Computed values

[TASK on r2SCAN+rVV10 geometries] 2H-stacked MoS₂ (P63/mmc) in which nitrogen substitutes for 1.56% of the sulfur atoms (impurity density 5.8×10²⁰ cm⁻³), ordered uncharged dopants in a bulk layered crystal, r2SCAN+rVV10-optimized lattice of the undoped material, spin-orbit effects ignored (remark: not checked against measurements): height of the valence-band maximum (VBM) above the Fermi energy = 0.243 eV, E_C − E_F = 1.369 eV
[r2SCAN] Be-doped GaAlAs₂ (P-4m2, 3.12% of Ga sites substituted, 3.4×10²⁰ cm⁻³), ordered alloy supercell, periodic charge-neutral doping, pristine r2SCAN lattice constants, SOC not included (remark: not checked against measurements): height of the valence-band maximum (VBM) above the Fermi energy = 0.119 eV, E_C − E_F = 1.573 eV